Within r²SCAN+rVV10, erbium-doped tetragonal ZrO2 (space group P42/nmc) with Er on 12.5% of its cation sites and compensating vacancies on 3.12% of its O sites (relaxed lattice parameters and positions (zero stress), one Zr28Er4O62 SQS, no configurational averaging) (remark: not checked against measurements) is found to have a mean optical dielectric constant of 4.96.
gaseous ZnCl(OH) (name: chloro(hydroxo)zinc) was studied in ωB97M-V//ωB97X-D3(BJ), where its proportion of Zn 4s character in the extra electron's orbital in the optimised anion structure equals 57 %, its proportion of Cl 3p character in the extra electron's orbital in the optimised anion structure equals 11 %, its proportion of O 2p character in the extra electron's orbital in the optimised anion structure equals 8 %, its fraction of the excess-electron orbital not spanned by the occupied free-atom shells at the anion equilibrium geometry equals 21 % and its RMS radius of the excess-electron orbital in the relaxed anion equals 2.0 Å.
the gas-phase reaction CH3C(CH2)OH → CH3C(CH2)O + H was studied in r²SCAN+rVV10//PBE0-D3(BJ), where its molar enthalpy of reaction at 298 K equals 331.0 kJ/mol.
the gas-phase dissociative electron attachment e⁻ + BF2(OH) → BF(OH)⁻ + F was studied in PBE0-D3(BJ)//ωB97X-D3(BJ) (remark: not checked against measurements), where its 0 K thermochemical limit for the reaction equals 6.45 eV.
Ni_C in zinc-blende SiC (q = +2, off-site relaxation to a geometry resembling Ni_i + neighboring vacancy) was studied in PBEsol (remark: from a small supercell, whose images affect the defect strongly), where its minimum principal value of the onsite force-constant tensor Φ_ii of the nickel atom equals 9.6 eV/Å², its on-site force constant of Ni along the intermediate principal axis equals 17.4 eV/Å² and its on-site spring constant k_max of nickel in the direction of greatest stiffness equals 17.4 eV/Å².
Within transition-state theory on r²SCAN+rVV10 (no better than guessing on published processes), the initial uptake of tetrakis(tert-butoxo)hafnium with no inhibitor on bare TiSi2(001) (C54 phase) vs OH-terminated amorphous HfO2 (6.7 groups/nm²) (P_prec = 10 Pa) (remark: this method missed its lab check on sticking probabilities; first steps on ideal surfaces, not a film's selectivity; one patch of a glass that a learned potential made; the slab has a lower form; this approach missed its lab check on selectivity; uptake on TiSi2(001) may be too high) is found to have a decades of uptake selectivity, TiSi2(001) over HfO2, at 150 °C of 0.0, a decades of uptake selectivity, TiSi2(001) over HfO2, at 250 °C of 0.0 and a decades of uptake selectivity, TiSi2(001) over HfO2, at 350 °C of 0.0.
Within scalar-relativistic ωB97M-V, a single gas-phase pair of neutral Ar and Tc atoms (ΔE = E_pair − ΣE_atom, lowest electronic state identified) (remark: not checked against measurements) is found to have a V(r = 0.25 Å) of 8301.0 eV, a V(r = 0.3 Å) of 5493.3 eV, a V(r = 0.35 Å) of 3824.5 eV, a V(r = 0.4 Å) of 2659.8 eV, a V(r = 0.45 Å) of 1901.2 eV and a V(r = 0.5 Å) of 1401.3 eV.
A Zn atom (bonded to 5 O; to 4 O without the defect; 1.55 Å from the defect) at an O vacancy holding one H (charge +1; as H on metal; the missing O was bonded to 3 In and 1 Zn; nearest metals Zn at 1.6 Å, In at 2.1 Å, In at 2.6 Å, Zn at 3.0 Å and In at 3.0 Å) in a-In–Ga–Zn–O with cation ratio In:Ga:Zn = 5:1:3 was studied in r2SCAN (remark: such values missed their lab check; a learned potential made the glass; the sign means little, as η is near 1), where its zinc-67 quadrupolar coupling C_Q equals 6.9 MHz and its electric field gradient asymmetry parameter equals 0.98.
A Ga atom (bonded to 5 O at 1.91 to 1.99 Å) in amorphous form of Ga2O3 (pristine structure from quench run 2) was studied in r²SCAN with semicore states (remark: such values missed their lab check; a learned potential made the glass), where its ⁷¹Ga quadrupolar coupling constant C_Q equals 17.6 MHz.
gaseous IrBr(CO)2 (name: bromodicarbonyliridium) was studied in ωB97M-V without VV10//ωB97X-D3(BJ) (remark: not checked against measurements), where its isotropic static electronic polarizability equals 13.3 Å³.
the electron-attachment-induced fragmentation of vapor-phase CrOF4 into CrOF3⁻ and neutral F was studied in PBE0-D3(BJ)//ωB97X-D3(BJ) (remark: not checked against measurements), where its 0 K thermochemical limit for the reaction equals -2.37 eV.
a free-standing Hf0.5Zr0.5O2 slab (parent phase: polar orthorhombic Pca21, orientation: (101), cation layers: 8) (polar c axis, alternating Hf/Zr planes, 2 × (O → 2 F) per 37 Å² surface cell on each side) was studied in PBEsol on r²SCAN+rVV10 geometries (remark: not checked against measurements; includes the effect of the field from its faces' net charge; it may have no barrier to the lower form; only metastable), where its surface excess energy per unit area, averaged over the top and bottom surfaces and referenced to the crystal and free HF and H2O at 0 K equals -0.233 J m⁻², its formation energy relative to bulk monoclinic P21/c and gas-phase HF and H2O at 0 K equals -11.6 meV per cation and its total-energy change per oxygen atom of the bare film replaced by 2 F, with uptake of HF and release of H2O (exothermic if negative) equals -2.371 eV.
Ni_Al in alpha-Al2O3 (energetically preferred configuration in each charge state) was studied in DD-r²SCAN (remark: not checked against measurements), where its (0/-1) level relative to the valence band maximum equals 2.74 eV, its pressure coefficient of ε(0/-1) − E_V equals 22 meV/GPa and its pressure coefficient of E_C − ε(0/-1) equals 28 meV/GPa.
the loss of one O atom from adsorbed MoO2I2 to the Mo(110) surface, leaving MoOI2* and O*, at a boron precoverage of 23.2 atoms per nm² (A = 1.12 nm²) was studied in optB88-vdW//rev-vdW-DF2 (remark: the same calculation in rev-vdW-DF2 missed its lab check on clean surfaces' barriers; the path may rise further; only an estimate, as no saddle converged), where its activation energy from the adsorbed reactant equals 0.20 eV and its saddle-point energy with respect to the gaseous reactant equals -1.53 eV.
cyclo[C(CH2CH3)(SiCl3)CHCHCHCH] adsorbate on the Si-terminated (111) surface of NiSi2 was studied in optB88-vdW//rev-vdW-DF2 (remark: the same calculation in rev-vdW-DF2 missed its lab check), where its adsorption energy, with more negative values meaning stronger binding equals -1.06 eV and its formation energy referenced to gas-phase CH4, SiH4, HCl and H2 equals 3.45 eV.
Within PBEsol (partly with r²SCAN force constants) + T-matrix and Boltzmann transport, Sb on Ge's site in rutile GeO2 (P42/mnm) (charge +1, no free-carrier scattering, 1e20 defects/cm³) (remark: the same calculation in r2SCAN missed its lab check on dopants that give free carriers; the defect's scattering is probably a little low) is found to have an average phonon-defect scattering rate at 1.5 THz due to force-constant changes only of 0.081 ns⁻¹, an average phonon-defect scattering rate at 2 THz due to force-constant changes only of 0.21 ns⁻¹, an average phonon-defect scattering rate at 3 THz due to force-constant changes only of 1.1 ns⁻¹, an average phonon-defect scattering rate at 4 THz due to force-constant changes only of 5.2 ns⁻¹, an average phonon-defect scattering rate at 6 THz due to force-constant changes only of 16 ns⁻¹ and an average phonon-defect scattering rate at 8 THz due to force-constant changes only of 26 ns⁻¹.
cyclo[CH(O)CH2CHCHCHCH2CH2CH]* → cyclo[CH(O)CH2CHCHCHCHCH2CH]* + H* on Cu(111) was studied in harmonic transition-state theory on optB88-vdW//rev-vdW-DF2 (remark: the same calculation in rev-vdW-DF2 missed its lab check on barriers), where its 200 °C forward rate constant, log10(k/s⁻¹) equals 6.4, its 300 °C forward rate constant, log10(k/s⁻¹) equals 7.6, its 400 °C forward rate constant, log10(k/s⁻¹) equals 8.5 and its log10 of the backward rate constant in site⁻¹ s⁻¹ at 300 °C and unit coverages equals 7.8.
Within rev-vdW-DF2, the decomposition of chemisorbed or physisorbed CH3C(CH3)NH to surface-bound CH3C(CH3)N and H on N/Ti-terminated TiN(100) (remark: this method missed its lab check) is found to have an activation energy from the adsorbed reactant of 1.11 eV and a saddle-point energy with respect to the gaseous reactant of 0.07 eV.
Within binary-encounter-Bethe (BEB) theory on Hartree-Fock orbitals with an ωB97M-V threshold, gaseous Si(vinyl)2 (name: divinylsilicon) (remark: not checked against measurements) is found to have a total electron-impact ionization cross section at 10 eV of 0.576 Å², a total electron-impact ionization cross section at 12 eV of 1.57 Å², a total electron-impact ionization cross section at 15 eV of 3.34 Å², a total electron-impact ionization cross section at 20 eV of 6.22 Å², a total electron-impact ionization cross section at 30 eV of 10.2 Å² and a total electron-impact ionization cross section at 50 eV of 13.2 Å².
Within RPBE//rev-vdW-DF2, Al(dmap)(CH3) adsorbed on Al-terminated θ-CuAl2(001) precovered with 10.9 O per nm² (1.83 nm² cell, dmap: 1-dimethylamino-2-propoxide) (remark: the same calculation in rev-vdW-DF2 missed its lab check on clean surfaces; the surface itself rearranges; the layer rearranges into a lower form than its reference) is found to have a formation energy (reference states: Al(s), CH4(g), H2O(g), NH3(g), H2(g)) of 4.09 eV.
Within ωB97M-V/C-PCM//B3LYP-D4, the H2NCH2CH2NH2-assisted aqueous reaction Si(NHSiH3)2F-NHSiH3 + H2O (Si–N cleavage, silicon nitride cluster model) (associative pathway, 3 additional explicit waters, etchant concentration 1 mol/L) (remark: this method missed its lab check) is found to have a free energy of the fourth transition state (Si–N bond breaking with hydrogen transfer) with respect to the isolated reactants at 25 °C of 24.0 kJ/mol and a ΔG(separated reactants → product complex) at 25 °C of -11.2 kJ/mol.
gaseous BCl3(py)⁻ (doublet, anion of: trichloro(pyridine)boron) was studied in ωB97X-D3(BJ), where its shortest B–Cl bond length (central atom to ligand) equals 1.860 Å, its largest B–Cl separation between centre and ligand equals 1.885 Å, its distance between B and N equals 1.518 Å, its min ∠Cl-B-Cl equals 108 deg, its largest Cl–B–Cl bond angle equals 109 deg and its smallest Cl–B–N bond angle equals 110 deg.
a freestanding (101)-oriented tetragonal ZrO2 (P42/nmc) thin film with a thickness of 6 cation layers (indexed on a 3.6 × 3.6 × 5.2 Å cell, bare, doped with 1 La for Zr and 1 interstitial H per 45 Å² cell, dopants in the outermost cation layer) was studied in r²SCAN on r²SCAN+rVV10 geometries (remark: not checked against measurements), where its energy of solution of hexagonal La2O3 with uptake of H2O and formation of monoclinic ZrO2 equals -2.196 eV per La and its vacuum-level step change ΔΔE_vac (doped minus undoped, dopant side minus opposite side) equals -1.17 eV.
Dichlorobis(cyclopentadienyl)hafnium adsorbed on a full inhibitor layer of acetic acid (bound by AcOH + OH* → C2H3O2* + H2O; 3.4 per nm²), less one molecule per cell, on amorphous SiO2 with 4.1 OH/nm² (surface cell area 1.45 nm², p = 10 Pa) was studied in transition-state theory on rev-vdW-DF2//r²SCAN+rVV10 (remark: not checked against measurements; one patch of a glass that a learned potential made; the slab has a lower form; with estimated vibrations), where its common logarithm of the fraction of sites occupied by the intact molecule at equilibrium at 250 °C, disregarding reactions equals -6.2.